SiO₂ (amorphous, 4.1 surface OH per nm²), C atom (in C3H10N, which has no bond to the surface; bonded to 3 H and C) of reacted HNEtMe (turned into C3H10N (with H from the slab, with no bond to the surface)), coverage 0.69 per nm² / PBEsol ΔSCF on r²SCAN+rVV10 geometries (remark: not checked against measurements; one small patch, and a learned potential made the glass; the surface is metastable, as it has a lower form; other products may be lower) / core-level C 1s binding-energy shift (relative to C bonded to 3 H and C in gaseous HNEtMe) 0.24 eV